Calculated properties

tetragonal Nd2Fe2O3Se2 (#139) was studied in HSE06 (remark: 4f levels left out), where its calculated electronic band gap equals 2.89 eV.

BaYCoMnO5 (Cm) was studied in r2SCAN+U, where its K0 equals 141 GPa.

trigonal Ti3Cu4In2 (#164) was studied in r²SCAN, where its saturation magnetic polarisation Js equals 0.15 T and its spin polarization ratio at the Fermi level equals -11 %.

Within r2SCAN+rVV10, WNBr3 (P-1) is found to have an effective electron mass at 12° to the [011] direction of 2.5 mₑ, a me* (14° from a*) of 3.9 mₑ and an effective electron mass at 7° to the [01−1] direction of 6.1 mₑ.

orthorhombic Ag5(AsO4)F2 (#38) was studied in r²SCAN, where its zz component of the As electric-field-gradient tensor in its principal axis system equals 2.68 ×10²¹ V/m², its As quadrupolar asymmetry parameter ηQ equals 0.72, its absolute value of the nuclear quadrupole coupling constant of arsenic equals 20.1 MHz, its highest As NQR frequency equals 10.9 MHz, its zz component of the F electric-field-gradient tensor in its principal axis system equals -3.67 ×10²¹ V/m² and its F quadrupolar asymmetry parameter ηQ equals 0.60.

tetragonal Ba2Mg3AgBi4 (#115) was studied in r2SCAN+rVV10, where its formation energy from the elements equals -0.59 eV per atom.

tetragonal Ti3Al5 (#123) was studied in r²SCAN, where its electronic DOS at the Fermi energy equals 0.61 per eV per atom.

Within r²SCAN, tetragonal KRuRhAs2 (#119) is found to have a bulk resistivity times mean free path along the axis where the product is largest of 120 ×10⁻¹⁶ Ω m².

tetragonal HfPdGa5 (#123) was studied in r²SCAN, where its minimum palladium–gallium bond distance d_min equals 2.55 Å, its Ga–Ga nearest-neighbor distance equals 2.79 Å and its minimum hafnium–gallium bond distance d_min equals 2.85 Å.

Within r2SCAN+U, cubic K4PaU3O12 (#229) is found to have a ΔE_hull of 0.0 meV atom⁻¹ and a mass density of 6.66 g/cm3.

Within r²SCAN, monoclinic MgRuAl11 (#12) is found to have an average Bader charge of Mg of 1.57 e, an average Bader charge of Ru of -4.84 e and an average Bader charge of Al of 0.30 e.

hexagonal SrCaAu4 (#191) was studied in r²SCAN, where its shear modulus of elasticity equals 17.3 GPa, its tensile modulus equals 47.7 GPa, its Poisson coefficient equals 0.38, its mass density equals 10.6 g/cm3, its modulus of hydrostatic compression equals 56.0 GPa and its Ranganathan–Ostoja-Starzewski anisotropy index equals 1.4.

C10H11ClN3O4P (P-1) was studied in r2SCAN+rVV10, where its me* (2° from [100]) equals 2.0 mₑ.

Within r2SCAN+rVV10, In(NH3)(NH2)F2 (P21/c) is found to have a pressure derivative of the band gap of 60.6 meV/GPa, a calculated band-gap deformation potential dE_g/d ln V of -2.51 eV, a calculated volume deformation potential of the minimum direct band gap of -2.51 eV and a modulus of hydrostatic compression of 41.5 GPa.

Within r²SCAN, monoclinic KCuScS3 (#11) is found to have a Cu 3d partial density of states at the Fermi level per eV per Cu atom of 0.93, a Sc 3d partial density of states at the Fermi level per eV per Sc atom of 0.11 and a S 3p partial density of states at the Fermi level per eV per S atom of 0.74.

Within r²SCAN, tetragonal Sc2Au3 (#139) is found to have a spectral reflectance R(λ) at 450 nm of 45 %, a spectral reflectance R(λ) at 550 nm of 44 %, a spectral reflectance R(λ) at 633 nm of 43 % and a spectral reflectance R(λ) at 650 nm of 42 %.

orthorhombic BaPtBi2 (#65) was studied in r2SCAN+rVV10, where its real part of the dielectric function at 633 nm equals 3.8 and its ε2 at 633 nm equals 18.

monoclinic CuSnF6 (#15) was studied in r2SCAN+U, where its ⟨V_Bader⟩(Cu) equals 8.7 Å^3, its ⟨V_Bader⟩(Sn) equals 9.2 Å^3 and its ⟨V_Bader⟩(F) equals 14.0 Å^3.

langasite-type La3Zn3SbSi2O14 was studied in r²SCAN, where its Pugh's ductility index (B/G) equals 2.91, its longitudinal sound velocity equals 5.64 km/s, its transverse wave speed cT equals 2.74 km/s, its average speed of sound equals 3.08 km/s, its Debye temperature θD equals 387 K and its minimal lattice thermal conductivity (k_min) equals 1.1 W/m·K.

Within r²SCAN, tetragonal RaLaCuO2(BO3) (#100) is found to have a calculated electronic band gap of 0.50 eV.

tetragonal Ca2Zn3Al5 (#115) was studied in r²SCAN, where its spectral reflectance R(λ) at 450 nm equals 64 %, its spectral reflectance R(λ) at 550 nm equals 60 %, its spectral reflectance R(λ) at 633 nm equals 63 % and its spectral reflectance R(λ) at 650 nm equals 62 %.

triclinic FeSnF6 (#2) was studied in HSE06, where its maximum absolute site-projected moment within Fe spheres equals 3.50 Bohr magnetons.

tetragonal Ru2ZnAl3 (#123) was studied in r²SCAN, where its ⟨V_Bader⟩(Ru) equals 23.3 Å^3, its ⟨V_Bader⟩(Zn) equals 15.8 Å^3 and its ⟨V_Bader⟩(Al) equals 6.5 Å^3.

Within r²SCAN, La2GaAl3 (Pmm2) is found to have a shear modulus of elasticity of 51.5 GPa, a tensile modulus of 123 GPa, a Poisson coefficient of 0.19, a mass density of 4.70 g/cm3, a modulus of hydrostatic compression of 64.0 GPa and a Ranganathan–Ostoja-Starzewski anisotropy index of 0.25.